Calculated properties

Within HSE06, a missing In atom paired with In-site Mg (v_In–Mg_In) in bixbyite In2O3 (Ia-3) (at In sites with 6 O neighbors (average 2.18 Å) and 6 O neighbors (average 2.19 Å), spin moment 3 μB in the +1 charge state and 2 μB in the 0 charge state) (remark: the same atoms are lower as another defect; such values missed their lab check) is found to have an emission FWHM at 0 K for electron capture in charge state +1 of 0.47 eV.
Within PBEsol on r²SCAN geometries, Ta-site Nb (Nb_Ta) in tantalum nitride (Ta4N3) (I4/mmm) (ordered-vacancy NaCl-type structure, most stable of the symmetry-inequivalent sites) (remark: not checked against measurements) is found to have a Nb impurity formation energy, referenced to bulk Nb and bulk Ta of -0.21 eV.
Within r²SCAN+rVV10, a short-circuited stack of SrO-ended SrRuO3(001) bottom electrode, tetragonal P4mm PbTiO3 (001) film and SrO-ended SrMoO3(001) top electrode (17 cation planes thick, ending in TiO2, cubic perovskite SrRuO3 and cubic perovskite SrMoO3 strained to fit the film, abrupt single-domain model) (remark: not checked against measurements) is found to have a lower principal strain of the bottom electrode to fit the film (positive if tensile) of -1.0 %, a higher principal strain of the bottom electrode to fit the film (positive if tensile) of -1.0 %, a lower principal strain of the top electrode to fit the film (positive if tensile) of -2.6 % and a higher principal strain of the top electrode to fit the film (positive if tensile) of -2.6 %.
the aqueous cleavage of the Si-O bond of SiF3-OTi(OH)3 (a cluster model of a silicate of Ti) by HF with H3O⁺ (3 further explicit waters, etchant at 1 mol/L, its parts already together, an alternative to the lowest path found, associative path) was studied in LC-ωPBE-D3(BJ)/SMD//B3LYP-D4 (remark: this method missed its lab check; the metal has fewer neighbors than in many solids, so may react far more easily than its film; the metal may hold too few waters; forms with a further bridge, which can be much lower, were left out), where its Gibbs energy of activation at 25 °C taken as the largest increase from the reactants or any preceding minimum equals 34.6 kJ mol⁻¹.
Within r²SCAN with a full core hole, an O atom (neighbours Ga at 1.88 Å (which has 4 O), Zn at 1.93 Å (4 O), Ga at 1.96 Å (5 O)) in amorphous gallium zinc oxide with an atomic Ga:Zn ratio of 1:1 (undefected host, quenched structure no. 1, broadening width 1 eV, energies corrected to reproduce the experimental peak in ZnO) (remark: such values missed their lab check; a learned potential made the glass) is found to have a rising-edge energy at 0.25 Mb in the O K-edge absorption spectrum of 532.29 eV, an O K-edge XAS intensity-weighted average energy (IWAE, 528–548 eV) of 538.76 eV, an O K-edge XANES peak energy (peak 1 of 4) of 534.0 eV, a photon energy of O K-edge absorption peak 2 of 4 of 535.9 eV, an energy position of peak 3 of 4 in the O K-edge absorption spectrum of 540.6 eV and an O K-edge NEXAFS peak position (4th of 4) of 546.8 eV.
gaseous GaCl(NMe3) (name: chloro(trimethylamine)gallium) was studied in binary-encounter-Bethe (BEB) theory on G0W0 levels//ωB97X-D3(BJ) (remark: this method missed its lab check), where its maximum total electron-impact ionization cross section equals 18.7 Å².
the reaction Ir(hfac)(CO)2(g) + NH3(g) → Ir(s) + 2 CF3CHO(g) + HCN(g) + 2 CO(g) + 1/2 H2(g) (hfac: hexafluoroacetylacetonate) was studied in ωB97M(2) with measured sublimation enthalpies (remark: the same calculation in ωB97M-V missed its lab check), where its reaction enthalpy at 298 K equals 3.66 eV.
An O atom (bonded to 1 In and 2 Ga; 2.99 Å from the defect) at interstitial H (charge -1; as H on metal; nearest metals Ga at 1.7 Å, In at 1.8 Å, Ga at 2.3 Å, In at 2.8 Å and Ga at 3.6 Å) in amorphous indium gallium oxide with an atomic In:Ga ratio of 1:5 was studied in LAK on r²SCAN geometries (remark: such values missed their lab check; a learned potential made the glass; usually not the lowest form at this charge), where its C_Q (e²qQ/h) of ¹⁷O equals 4.65 MHz.
An ordered monolayer of the phosphonic acid C12H24F3O3P (R-PO(OH)2 → RPO3H* + H*, R = 12,12,12-trifluorododecyl, H* on a surface anion) on unpassivated (110) face of rutile-structured TiO2 (coverage 3.92 molecules nm⁻², 3 per surface cell) was studied in rev-vdW-DF2 (remark: this kind of calculation missed its lab check; sensitive to the slab's thickness; such changes were mostly too negative; not every molecule is bonded to the surface; protons moved, so the layer isn't quite the equation's product), where its work function shift ΔΦ on coating (vacuum-level step, excluding band bending) equals -0.25 eV.
The reaction CoCp2 → Co(C5H5)* + C5H5* (dissociative adsorption) on bare Ru(0001) facet (periodic surface cell, 1.01 nm²) was studied in RPBE//r²SCAN+rVV10 (remark: not checked against measurements; its electronic state is in doubt), where its E_rxn (product vs. separated reactants) equals -1.64 eV.
Within r²SCAN ΔSCF on r²SCAN+rVV10 geometries, a surface Al atom (bonded to 3 N and F; 1.8 Å below the adsorbate-free surface's top heavy atom) beside intact adsorbed H2O on AlN(0001), with three F for every four top Al atoms (coverage 1.00 per nm²) (remark: its lab check passed, but had no case like this; the slab has an unscreened polarization field; a bond of the surface opens) is found to have a core-hole screening contribution to the Al 2p3/2 BE shift relative to the substrate signal of 0.28 eV.
Mg-site Ge (Ge_Mg) in magnesium oxide (MgO) (Fm-3m) (total magnetic moment 0 μB for q = +2 and 1 μB for q = +1) was studied in HSE06 (remark: one charge is never the lowest (negative U)), where its (2+/+) thermodynamic transition level above the valence band edge equals 4.51 eV and its (2+/+) thermodynamic transition level below the conduction band edge equals 2.03 eV.
Within r²SCAN+rVV10//rev-vdW-DF2, the splitting of surface-bound NiCl2 into surface-bound NiCl and Cl on the Al/Ni-terminated (110) face of NiAl already carrying 7.5 CH3 adsorbates per square nanometer (cell cross-section 0.94 nm^2) (remark: the same calculation in rev-vdW-DF2 missed its lab check on clean surfaces' barriers; the layer rearranges into a lower form than its reference; an adsorbed state may be short-lived; the layer has a lower arrangement that the search missed; the saddle has no imaginary mode on a rigid slab; the layer rearranges into a higher form than its reference, and a lower one may exist; the barrier may be too low, as DFT didn't follow the whole path) is found to have a reverse reaction barrier with respect to separately adsorbed products of 1.67 eV.
The band of the O-H stretch of OH bonded to Hf (the lower in wavenumber of 2 such; one mode per cell) at the reacting site after the step O-H* + O-Hf(OH)3* → (O)2Hf(OH)2* + H2O (earlier: HfCl4 binds at O-H and loses Cl as HCl, then H2O replaces the grafted group's Cl with OH, releasing HCl (three times)) on a-SiO2 with 4.1 surface OH sites per nm² (supercell cross-section 1.5 nm²) was studied in r²SCAN+rVV10 (remark: one small patch, and a learned potential made the glass; the product may have lower forms), where its mean bond distance of the stretching bonds equals 0.961 Å and its longitudinal interatomic force constant (Cartesian IFC) of the bond equals 50.6 eV/Å².
Within r2SCAN, an In atom (bonded to 6 O; to 5 O without the defect; 3.12 Å from the defect) at interstitial H (charge +1; as a hydroxyl; nearest metals In at 2.8 Å, In at 2.9 Å, In at 2.9 Å, In at 3.0 Å and In at 3.0 Å) in amorphous mixed oxide of indium, gallium and zinc in the atomic proportions 10:1:1 (remark: not checked against measurements; a learned potential made the glass; includes a lasting rearrangement of the glass; without the cell's charged background, about 0.2 eV higher per unit of positive charge; with the core hole its sign may differ) is found to have an initial-state In 1s core-level shift (CLS) from the mean In binding energy in the defect-free film of 0.15 eV and an In 1s binding energy shift without final-state effects, relative to the same atom in the absence of the defect of 0.19 eV.
2H-WS2 (P63/mmc) with Sb on 6.25% of the S sites (2.3×10²¹ cm⁻³) (bulk layered crystal, periodic array of neutral dopants, at the undoped r2SCAN+rVV10 lattice, no spin-orbit coupling) was studied in LAK on r²SCAN+rVV10 geometries (remark: not checked against measurements; its carriers are neither clearly free nor bound), where its energy of the conduction-band valley on the K→H line at 0.25 of its length relative to the CB minimum, undoped host equals 0.162 eV.
Within HSE06 ΔSCF on r²SCAN+rVV10 geometries, an F atom (bonded to Hf of the surface) of reacted ClF3 (split into ClF2 (on Hf) and F (on Hf)) on amorphous HfO2 with 6.7 F per nm² (coverage 0.84 per nm²) (remark: not checked against measurements; one small patch, and a learned potential made the glass; the surface is metastable, as it has a lower form; other products may be lower) is found to have a F 1s binding energy shift with respect to the mean F bonded to Cl in the free ClF3 molecule (3 atoms) of -3.47 eV.
the reaction 3 Cu(P(CH3)3)Cp(g) + 4 Al(CH3)3(g) → Cu3Al(s) + 3 AlCp(g) + 3 P(CH3)3(g) + 12 CH3(g) was studied in rev-vdW-DF2 (remark: this method missed its lab check, putting depositions too far uphill), where its ΔEel for the reaction equals 21.83 eV, its reaction free energy at 200 °C with each gas at 1 bar equals 13.79 eV, its reaction free energy at 300 °C with each gas at 1 bar equals 12.38 eV and its reaction free energy at 400 °C with each gas at 1 bar equals 10.99 eV.
Within r²SCAN-D4/SMD//B3LYP-D4, the aqueous reaction SiF3(SiH2CH3) + H2O → SiH3(CH3) + SiF3(OH) (undissociated molecules at 1 mol/L in pure water, no explicit solvent) (remark: checked against only a few measurements) is found to have a ΔG_rxn at 25 °C of -117.2 kJ mol⁻¹.
Nb-site Rh (Rh_Nb) in B-Nb2O5 was studied in DD-RSH-CAM (remark: a further charge may be stable), where its most positive thermodynamically stable charge state equals 2 e and its lowest stable charge state equals -2 e.
Within PBEsol, the band of the bend of OH bonded to two Al (the 3rd highest in wavenumber of 3 such; one mode per cell) at the reacting site before the step O-H* + Si(nPr)Cl3 → O-Si(nPr)Cl2* + HCl on hydroxylated α-Al2O3(0001), with 15.3 bridging OH per nm² (1.4 nm² cell) (remark: such values missed their lab check in r2SCAN+rVV10; less sure, as it couples to atoms that were held) is found to have a band position (harmonic approximation) of 736 cm^-1.
Within r2SCAN, the (100) surface plane of beryllium telluride (BeTe) (F-43m) (slab thickness 19.8 Å, stepped termination, in-plane cell 5.66 Å × 5.66 Å) (remark: the clean faces are a reconstruction, which may need heat to form; may depend on the slab's thickness; may be a surface state) is found to have a binding energy of the highest occupied state relative to the vacuum level of 5.37 eV.
Within HSE06//r²SCAN+rVV10, initially clean GaN(10-10) with 6.1 adsorbed HBr molecules per nm² (0.99 nm^2 surface supercell) is found to have a valence-band maximum (VBM) of the upper half-slab on the absolute vacuum scale of -6.76 eV and an E_LUMO − E_vac for the upper half of the slab of -3.71 eV.
A Ga atom (bonded to 5 O; 2.97 Å from the defect) at interstitial H (charge +1; as a hydroxyl; nearest metals Ga at 2.4 Å, Ga at 2.4 Å, Ga at 3.0 Å, Ga at 3.1 Å and In at 3.4 Å) in amorphous indium gallium oxide with an atomic In:Ga ratio of 1:2 was studied in r2SCAN (remark: such values missed their lab check; a learned potential made the glass), where its ⁷¹Ga C_Q equals 14.2 MHz and its η (EFG) equals 0.60.